First-principles data

gaseous Y(MeCp)⁻, doublet, anion of: (methylcyclopentadienyl)yttrium / ωB97X-D3(BJ) / shortest centre–ligand Y–C bond distance: 2.550 Å / maximum Y–C distance (central atom to ligand): 2.677 Å
gas-phase reaction ReO3Et → ReO3H + C2H4 / CCSD(T)//PBE0-D3(BJ) (remark: not checked against measurements) / enthalpy change of the reaction at 298 K: 135.2 kJ mol⁻¹
an isolated pair of neutral Rb and I atoms, lowest electronic state found, spin-unrestricted / scalar-relativistic r²SCAN / number of unpaired electrons (n_α − n_β) at r = 0.7 Å: 2 / number of unpaired electrons (n_α − n_β) at r = 0.8 Å: 2 / number of unpaired electrons (n_α − n_β) at r = 0.9 Å: 2 / number of unpaired electrons (n_α − n_β) at r = 1 Å: 2 / number of unpaired electrons (n_α − n_β) at r = 1.1 Å: 2 / number of unpaired electrons (n_α − n_β) at r = 1.2 Å: 2
decomposition of adsorbed CH3NCH to adsorbed CH3N and adsorbed CH on Al/Ni-terminated NiAl(110) / rev-vdW-DF2 (remark: not checked against measurements) / ΔE of reaction with adsorbates at infinite separation: -0.16 eV
the gas-phase dissociation ZnCl(NH2) → ZnCl + NH2 / r²SCAN-D4//ωB97X-D3(BJ) (remark: not checked against measurements) / energy required to break the bond at T = 0 K: 3.33 eV
loss of one H atom from adsorbed HCOOH to the Mo(110) surface, leaving COOH* and H*, at an oxygen precoverage of 6.2 atoms per nm², cell cross-section 1.12 nm^2 / r²SCAN+rVV10//rev-vdW-DF2 (remark: the same calculation in rev-vdW-DF2 missed its lab check on clean surfaces' barriers; the barrier may be too high, as the path starts above the reactants' lowest state; the layer rearranges into a higher form than its reference, and a lower one may exist; any barrier to entering the layer is left out) / TS energy vs. gas-phase reactant: -1.05 eV
iridium (Ir) (Fm-3m), In solute substituting for Ir at the 60° dislocation with Burgers vector 1/2⟨110⟩, b = 1/2⟨110⟩, line direction ⟨110⟩, slip plane (111), defect spacing of 8.1 Å along the line / DFT-PBEsol / nearest-neighbor distance of In at the dislocation core: 2.68 Å / q_Löwdin(In) at the dislocation core: -0.73 e / distance of the lowest-energy site from the dislocation core centre: 4.2 Å / excess Voronoi volume of the lowest-energy site, evaluated in the undecorated dislocation core: 8.2 %
free-standing ZrO2 slab (parent phase: monoclinic P21/c, orientation: (001), cation layers: 6), 1 added O (peroxo) per side per 27 Å² cell / HSE06 on r²SCAN+rVV10 geometries (remark: not checked against measurements; the k-mesh can miss a band edge) / electron affinity E_vac − E_C (bulk E_C, avg. of both faces): 3.06 eV
Cu2O(100) with 5.6×10¹⁴ cm⁻² bridging OH (copper native oxide model), reaction O-H* + Ru(EtCp)(NC4H4) → O-Ru(EtCp)* + pyrrole (Ru(EtCp)(NC4H4) = (ethylcyclopentadienyl)(pyrrolyl)ruthenium), simulation cell cross-section 1.43 nm² / r²SCAN+rVV10 (remark: not checked against measurements) / energy of the adsorbed products relative to the separated reactants: -0.19 eV / E(separated products) − E(separated reactants): 0.14 eV / energy of desorption of the volatile product: 0.33 eV
amorphous InGaZnO4, Ga atom (bonded to 4 O; 3.92 Å from the defect) at interstitial H (charge -1; as H on metal; nearest metals Zn at 1.8 Å, Ga at 1.8 Å, In at 2.1 Å, In at 2.7 Å and Zn at 3.1 Å) / HSE06 on r²SCAN geometries (remark: such values missed their lab check; a learned potential made the glass; usually not the lowest form at this charge) / C_Q(⁷¹Ga): -11.7 MHz
wurtzite-type AlN with gallium substituted on 12.5% and lanthanum on 12.5% of the cation sites, cell and ions relaxed to zero stress, one Al36Ga6La6N48 SQS cell, single ferroelectric domain / r²SCAN+rVV10 / frozen-ion piezoelectric constant e33: -0.64 C/m2 / ionic contribution to the piezoelectric coefficient e33: 2.11 C/m2 / clamped-ion elastic stiffness constant c33: 405 GPa
gas-phase reaction MoFCl4 → MoCl4 + F / PBE0-D3(BJ) / reactant Mo-F distance to the leaving group: 1.805 Å / total WMBO to the leaving ligand: 0.86 / relaxed bond stiffness (inverse compliance) of the bond being cleaved: 441 N/m / Bader charge of the leaving ligand in the reactant: -0.56 e / electronic dissociation energy to unrelaxed fragments: 447 kJ mol⁻¹
amorphous indium zinc oxide with an atomic In:Zn ratio of 1:1, O atom (bonded to 3 In and 1 Zn; 3.63 Å from the defect) at interstitial H (charge +1; as a hydroxyl; nearest metals In at 2.5 Å, In at 2.6 Å, In at 2.9 Å, In at 3.2 Å and Zn at 3.2 Å) / DFT-r2SCAN (remark: such values missed their lab check; a learned potential made the glass; includes a lasting rearrangement of the glass) / ¹⁷O NMR quadrupolar coupling parameter C_Q: -2.77 MHz / quadrupolar asymmetry: 0.71
H loss from adsorbed cyclo[CH2CH2CH2CHCH] to give adsorbed cyclo[CH2CH2CHCHCH] and adsorbed H on Sc/Si-terminated ScSi(010) (axes ordered c < a < b) / optB88-vdW//rev-vdW-DF2 (remark: the same calculation in rev-vdW-DF2 missed its lab check; the program warned about an electronic state) / energy barrier for the surface reaction from the adsorbed initial state: 0.67 eV / TS energy vs. gas-phase reactant: -0.28 eV
gas-phase dissociative electron attachment e⁻ + Ir(Me-amd) → Ir⁻ + Me-amd, Me-amd: N,N'-dimethylacetamidinato / ωB97M-V//ωB97X-D3(BJ) (remark: not checked against measurements) / thermodynamic threshold energy at 0 K: 1.53 eV
Pd on Ta's site in amorphous Ta2N, mean over sites / RPBE on r²SCAN geometries (remark: not checked against measurements; a learned potential made the glass; some hops differ from the host atom's; only 1 site gave a value; sites were chosen for an easy hop of the host's atom) / dopant–vacancy pair binding energy, adjacent Ta vacancy, positive if attractive: 0.21 eV / relative activation energy for vacancy hopping vs Ta (barrier difference less binding): -0.63 eV
gaseous RhClBr, name: bromochlororhodium / r²SCAN-D4//ωB97X-D3(BJ) (remark: not checked against measurements; a ground state's spin is unsure) / adiabatic ionization energy: 9.61 eV
reaction Ru(NH3)(g) → Ru(g) + NH3(g) / PBE0-D3(BJ)//ωB97X-D3(BJ) (remark: not checked against measurements; a ground state's spin is unsure; an atom's spin-orbit lowering may be too small) / energy required to break the bond at T = 0 K: 0.41 eV
SiO2 on Si(110), Si atom (bonded to 4 Si at 2.35 to 2.37 Å; 3.3 Å from the defect's centre; 4.6 Å into the Si from the interface) at interstitial H (charge +1; 1.4 Å into the Si from the interface) in a stack / r²SCAN ΔSCF on HSE06 geometries (remark: atoms' shifts narrowly missed their lab check; one small model of the interface; the frozen core made Si's shifts 12% too large in test molecules) / Si 2p chemical shift relative to the same atom in the absence of the defect: 0.45 eV
polar orthorhombic ZrO2 (space group Pca2_1) with 3.12% of the cations replaced by Sc and 1.56% of the anions replaced by F, fully relaxed, one Zr31ScO63F special quasirandom structure (SQS), single-domain, x_1 along the long axis and x_3 along P, with P referenced to fluorite / r²SCAN+rVV10 (remark: not checked against measurements) / e33: -1.58 C/m2 / e31: -1.63 C/m2 / e32: -1.85 C/m2 / e15: -0.26 C/m2 / e24: 0.70 C/m2
clean monoclinic HfO2(-111) surface, surface Hf atom (bonded to 6 O, and to N of the adsorbate; 0.9 Å below the adsorbate-free surface's top heavy atom) beside reacted SiMe2(NMe2)2 (split into C4H12NSi (on Hf and O) and C2H6N (on Hf)), surface coverage 0.76 nm⁻² / r²SCAN ΔSCF on r²SCAN+rVV10 geometries (remark: its lab check passed, but had no case like this; other products may be lower; less sure for a transition metal in a compound) / binding energy offset of the hafnium 4f7/2 photoemission peak from the substrate's own peak: 0.27 eV / ΔBE_initial(Hf 4f7/2) vs. substrate peak: 0.27 eV / relaxation contribution to the Hf 4f7/2 chemical shift with respect to the substrate peak: 0.00 eV
amorphous HfSiO4, reaction Si-O + H2O → Si-OH + H-O of one molecule with one Si-O bond, at one 1.59 Å bond picked for a low transition state, with the attacked Si bonded to 4 O, and the leaving O to 1 Si and 1 Hf at an angle of 117° to the bond / transition-state theory on r²SCAN+rVV10 (remark: not checked against measurements; a learned potential made the glass; other bonds change too; may be several orders of magnitude too high; the search is unsure in glasses with a metal; includes the molecule's move from another atom, where it may react more easily; the attacked bond doesn't fully break; no tunnelling or back reaction) / log10(k/s⁻¹) at 25 °C, with the molecule already next to the bond: -10.1
4H-silicon carbide, nitrogen at an interstitial site, 4H polytype, charge +2, spin 1/2, about Cs symmetry, nucleus: Si with 4 C at 1.84 to 1.90 Å, 2.67 Å from the atom with the most spin / r²SCAN on HSE06 geometries / spin density integrated over the atom's Voronoi cell: 0.055 electrons
amorphous indium gallium zinc oxide with an atomic ratio of In:Ga:Zn = 1:1:2, Ga atom (bonded to 4 O; 3.76 Å from the defect) at an O vacancy holding one H (charge +1; as H on metal; the missing O was bonded to 1 In, 1 Ga and 2 Zn; nearest metals Zn at 1.9 Å, Zn at 1.9 Å, In at 2.3 Å, Ga at 2.9 Å and Ga at 3.6 Å) / DFT-r2SCAN (remark: such values missed their lab check; a learned potential made the glass) / C_Q(⁷¹Ga): -11.9 MHz / quadrupolar asymmetry: 0.61
CHCHCHC(ads) → CHCHC(ads) + CH(ads) on ZrSi2(021) (Si termination, axis order c < a < b) / r²SCAN+rVV10//rev-vdW-DF2 (remark: not checked against measurements) / ΔE of reaction with adsorbates at infinite separation: -0.81 eV
AlN(0001), with OH on three in four of the top Al atoms and H2O on the rest, etch step *Al + *OH + HF(g) + H2O(g) → *Al-F + H2O(g) + H2O(g) (HF turning OH into H2O, with H2O as the proton's relay), 1.00 nm² cell / rev-vdW-DF2//r²SCAN+rVV10 (remark: not checked against measurements; a lower path may exist; other bonds change too; the polar slab has an unscreened field; the surface is metastable, as it has a lower form) / activation barrier (from an intermediate): 0.74 eV / ΔE_TS vs. isolated reactants: -0.68 eV / E_a,rev (from adsorbed products): 0.89 eV / effective activation energy E_a,eff (largest rise from any state to any subsequent state, desorption included): 1.18 eV
the aqueous cleavage of the Si-N bond of Si(NH2)2F-N(SiH3)2 (a cluster model of silicon nitride) by water, 3 further explicit waters, in pure water, associative path / ωB97M-V/SMD//B3LYP-D4 (remark: this method missed its lab check; probably overstates the barrier, as another protonated group would leave first; ωB97M-V's Si-N barriers are far below those from measured etch rates) / gas-phase electronic term ΔE‡_gas of the Gibbs energy of activation at 25 °C: 83.0 kJ mol⁻¹ / continuum solvation contribution to ΔG‡ at 25 °C: -2.1 kJ mol⁻¹ / ΔZPE term of the free-energy barrier ΔG‡ at 25 °C: -12.0 kJ mol⁻¹ / thermal enthalpy part of the Gibbs energy barrier at 25 °C: -3.6 kJ mol⁻¹ / −TΔS contribution to ΔG‡ at 25 °C: 7.6 kJ mol⁻¹
gaseous AsFCl2, name: dichlorofluoroarsine / B2GP-PLYP-D3(BJ)//ωB97X-D3(BJ) (remark: not checked against measurements) / adiabatic ionization energy: 10.80 eV / AEA: 1.62 eV / vertical photodetachment energy of the anion: 3.69 eV
gas-phase reaction Zn(OiPr)2 → Zn(OH)(OiPr) + propene / CCSD(T)//PBE0-D3(BJ) (remark: not checked against measurements) / enthalpy change of the reaction at 298 K: 59.0 kJ mol⁻¹
a single W adatom on bare tetragonal W2N(001), of the β-Mo2N type, unreacted with the surface / DFT-PBEsol (remark: the same calculation in r2SCAN+rVV10 missed its lab check; rests on an intact structure that is metastable against reacting with the surface; the surface is metastable, as it has a lower form) / E_bind vs. free atom (> 0 if bound): 6.66 eV
polar orthorhombic ZrO2 (space group Pca2_1) with 12.5% of the cations replaced by Sc and 12.5% by Ta, zero external stress, one special quasi-random Zr24Sc4Ta4O64 cell, domain-wall-free switching with interchange of the spacer and polar layers / r²SCAN+rVV10 (remark: not checked against measurements) / energy of the switched state relative to the initial state, with the dopant sites unchanged: 2.1 meV per formula unit / spontaneous polarisation along c, taken as half the switched charge: 54.1 μC cm⁻²
the Σ3 (11 11 -7)/(-1 -1 17)[1-10] asymmetric tilt grain boundary in fcc Cu / PBEsol + Landauer transport (remark: the same calculation in r2SCAN missed its lab check) / area-specific resistance: 0.120 fΩ m² / electron reflection coefficient R (mean), (11 11 -7) side incidence: 12.3 % / electron reflection coefficient R (mean), (-1 -1 17) side incidence: 11.4 % / Landauer G/A: 0.9889 ×10¹⁵ S/m²